Simulation summary

Mo3Si in Pm-3n, Ag migration by the vacancy mechanism, on Mo's site, paired with a vacancy of Mo / optB86b-vdW on r2SCAN geometries (remark: not checked against measurements; an upper bound; activation energies built on it missed their lab check) / migration barrier (along [010]): 3.22 eV / upper bound on the migration barrier (in all three dimensions): 3.49 eV / top of the highest hop in which the guest moves (above the lowest guest-vacancy pair): 1.80 eV
nickel monosilicide in Pnma, no. 62, vacancy-mediated calcium diffusion, Si sublattice, paired with V_Si, lattice parameters b < a < c / RPBE on r2SCAN geometries (remark: not checked against measurements; an upper bound; activation energies built on it missed their lab check) / migration barrier (along [010]): 1.44 eV / upper bound on the migration barrier (in all three dimensions): 1.58 eV / top of the highest hop in which the guest moves (above the lowest guest-vacancy pair): 1.15 eV
tungsten silicide in I4/mmm, no. 139, vacancy-mediated potassium diffusion, substituting for Si, as a complex with a vacant Si site / RPBE on r2SCAN geometries (remark: not checked against measurements; activation energies built on it missed their lab check) / migration barrier (within the (001) plane): 1.42 eV / upper bound on the migration barrier (in all three dimensions): 2.21 eV / top of the highest hop in which the guest moves (above the lowest guest-vacancy pair): 0.34 eV
Ti₂AlC in P6₃/mmc, no. 194, vacancy-mediated iridium diffusion, substituting for Al, as a complex with a vacant Al site / RPBE on r2SCAN geometries (remark: not checked against measurements; activation energies built on it missed their lab check) / migration barrier (within the (001) plane): 0.90 eV / top of the highest hop in which the guest moves (above the lowest guest-vacancy pair): 0.43 eV
ScAl in Pm3̄m, no. 221, vacancy-mediated potassium diffusion, substituting for Sc, as a complex with a vacant Sc site / PBEsol on r2SCAN geometries (remark: not checked against measurements; the whole cell distorts, so it may depend on the cell's size; an upper bound; activation energies built on it missed their lab check) / migration barrier (in all three dimensions): 1.92 eV / top of the highest hop in which the guest moves (above the lowest guest-vacancy pair): 1.22 eV
trinickel silicide in Pm3̄m, no. 221, interstitial vanadium diffusion / optB86b-vdW on r2SCAN geometries (remark: not checked against measurements) / migration barrier (within the (010) plane): 0.73 eV / upper bound on the migration barrier (in all three dimensions): 0.93 eV / solution energy at the highest saddle (against bulk V): 4.40 eV
diffusion of the Mo self-interstitial along the coincidence interface of tetragonal MoSi2(110) with Ta-terminated WC-type TaN(0001), matched at 4:9 surface cells, rotated by 0.1°, TaN strained by 2.8% and 2.5% / DFT (PBEsol) (remark: the same calculation in r2SCAN missed its lab check; an idealized interface; may depend on the cell's width; the defect's lowest form includes an antisite, and might come apart; a path might leave an antisite behind) / migration barrier (along [-111]): 2.50 eV / migration barrier (in the plane, perpendicular to [-111]): 2.67 eV / migration barrier in the easiest direction minus the bulk's: 1.27 eV / migration barrier in the easiest direction minus the bulk's, plus the segregation energy: -2.27 eV
dinickel silicide in Pnma, no. 62, vacancy-mediated hafnium diffusion, Ni sublattice, paired with V_Ni, lattice parameters b < a < c / optB86b-vdW on r2SCAN geometries (remark: not checked against measurements; activation energies built on it missed their lab check) / migration barrier (along [100]): 1.85 eV / upper bound on the migration barrier (within the (001) plane): 1.87 eV / upper bound on the migration barrier (in all three dimensions): 2.11 eV / top of the highest hop in which the guest moves (above the lowest guest-vacancy pair): 1.87 eV
pentatitanium trisilicide in P6₃/mcm, no. 193, vacancy-mediated magnesium diffusion, substituting for Ti, as a complex with a vacant Ti site / RPBE on r2SCAN geometries (remark: not checked against measurements; a structure wasn't relaxed in its final electronic state; activation energies built on it missed their lab check) / migration barrier (along [001]): 2.65 eV / upper bound on the migration barrier (in all three dimensions): 3.11 eV / top of the highest hop in which the guest moves (above the lowest guest-vacancy pair): 1.46 eV
HfB2 in P6/mmm, V migration by the interstitial mechanism / RPBE on r2SCAN geometries (remark: not checked against measurements) / migration barrier (within the (001) plane): 1.60 eV / migration barrier (in all three dimensions): 1.62 eV / energy of the true interstitial above the lowest form, where it takes a host atom's site: 0.71 eV / migration barrier as a true interstitial, never resting on a host atom's site: 0.90 eV
diffusion of the interstitial N along the coincidence interface of tetragonal MoSi2(110) with Ti-terminated TiN(111), 4:9 surface unit cells, twist angle 0.1°, in-plane strain in TiN of 0.9% and 0.6% / RPBE (remark: the same calculation in r2SCAN missed its lab check; an idealized interface) / migration barrier (along [-111]): 1.77 eV / migration barrier (in the plane, perpendicular to [-111]): 1.77 eV / migration barrier in the easiest direction minus the bulk's: 0.90 eV / migration barrier in the easiest direction minus the bulk's, plus the segregation energy: -2.45 eV
α-quartz GeO2 in P3121, Cr migration by the interstitial mechanism, path: the lowest for long-range travel along one line, charge +3 / hybrid DFT (HSE06) (remark: not checked against measurements) / migration barrier: 0.57 eV